First-principles data

Compound  Space group  Case  Method  Remark  Result
Al3BN4  P-43m  -0.5% equibiaxial strain in (110)  r²SCAN  -  volume per atom 9 Å³/atom
AlBr2I  P-1  at 2 GPa  LDA  -  lowest optical phonon frequency at Γ (imaginary shown as negative) 52.83 cm^-1
SrPdCuGe2  I-4m2  at 16 GPa  WC  -  N(E) within ~0.2 eV of E_F 0.448 states/eV per atom
V2In2N  R-3m  -  MACE-MPA-0 (machine-learned potential)  doubtful: the cell is unstable against strain in DFT  elastic stiffness c44 30.74 GPa; Poisson's ratio (Voigt–Reuss–Hill average) 0.317; longitudinal acoustic velocity (polycrystalline average) 4.441 km/s; transverse sound velocity v_t of the polycrystalline aggregate 2.300 km/s; Debye temperature (elastic) 308.0 K
Sn2SeS3  R-3m  -  mBEEF  -  volume per atom 25 Å³/atom
SrAu2MgGe  Imm2  -  r2SCAN+SOC  -  E_f -0.6 eV atom⁻¹
Ta2WB2  P4/mbm  -  HISS+SOC  -  N(E) within ~0.2 eV of E_F 0.107 states/eV per atom
Hf4PtPd  P4/mmm  -  PBEsol  -  elastic stiffness c33 177.1 GPa; elastic stiffness c44 85.14 GPa; Poisson's ratio (Voigt–Reuss–Hill average) 0.319; longitudinal acoustic velocity (polycrystalline average) 4.018 km/s; transverse sound velocity v_t of the polycrystalline aggregate 2.072 km/s; Debye temperature (elastic) 259.6 K